Within HSE06 ΔSCF on r2SCAN+rVV10 geometries, an O atom (in C5H9O2; bonded to H and C; donating an H bond to O) of reacted acetylacetone (enol) (turned into C5H9O2 (with H from the slab, on Si)) on α-cristobalite SiO2(101) surface carrying 4.9 Si-H per nm² (adsorbed at an areal density of 0.61/nm²) (remark: its lab check passed, but had no case like this; other products may be lower) is found to have an E_B(O 1s) (adsorbate-free surface E_vac = 0, calibrated to one experimental line) of 538.04 eV and an O 1s BE shift from the substrate signal of 0.41 eV. Within PBEsol ΔSCF on r2SCAN+rVV10 geometries, a surface O atom (bonded to 2 Al; 2.8 Å below the adsorbate-free surface's top heavy atom) beside intact adsorbed RuCp2 on bare amorphous Al2O3 substrate (adsorbed at an areal density of 0.90/nm²) (remark: its lab check passed, but had no case like this; one small patch, and a learned potential made the glass; a bond of the surface opens) is found to have an E_B(O 1s) (adsorbate-free surface E_vac = 0, calibrated to one experimental line) of 536.15 eV and an O 1s BE shift from the substrate signal of -0.74 eV. Within HSE06 ΔSCF on r2SCAN+rVV10 geometries, a surface O atom (bonded to 2 Hf, and to B of the adsorbate; accepting an H bond from O; 0.1 Å below the adsorbate-free surface's top heavy atom) beside intact adsorbed BF3 on HfO2(001) (monoclinic, hydroxylated, bridging OH at 7.6 nm⁻²) (adsorbed at an areal density of 0.95/nm²) (remark: its lab check passed, but had no case like this) is found to have an E_B(O 1s) (adsorbate-free surface E_vac = 0, calibrated to one experimental line) of 536.41 eV and an O 1s BE shift from the substrate signal of 1.10 eV. A surface O atom (bonded to H and Zn; accepting an H bond from N; 0.7 Å above the adsorbate-free surface's top heavy atom) beside the adsorbed product of the step OH* + N2H4 → NHNH2* + H2O on hydroxylated (0001) slab of wurtzite ZnO (bridging OH: 5.6 nm⁻²) (adsorbed at an areal density of 0.92/nm²) was studied in HSE06 ΔSCF on r2SCAN+rVV10 geometries (remark: the slab has an unscreened polarization field; the slab's own field lowers the top's lines by roughly 0.2 eV against the substrate's; the product may have lower forms), where its E_B(O 1s) (adsorbate-free surface E_vac = 0, calibrated to one experimental line) equals 533.79 eV and its O 1s BE shift from the substrate signal equals 0.67 eV. Within r2SCAN ΔSCF on r2SCAN+rVV10 geometries, a surface O atom (bonded to 3 Zr, and to S of the adsorbate; 0.7 Å below the adsorbate-free surface's top heavy atom) beside reacted SOCl2 (split into OS (on O and Zr), HCl (with H from the slab, on Zr) and Cl (on Zr)) on hydroxylated monoclinic ZrO2(-111), with 4.5 bridging OH per nm² (coverage 0.75 per nm²) (remark: its lab check passed, but had no case like this; other products may be lower) is found to have an E_B(O 1s) (adsorbate-free surface E_vac = 0, calibrated to one experimental line) of 536.67 eV, an O 1s BE shift from the substrate signal of 2.01 eV, an initial-state component of the O 1s binding energy shift with respect to the substrate line of 1.58 eV and a final-state (screening) contribution to the O 1s binding energy shift from the substrate line of 0.43 eV.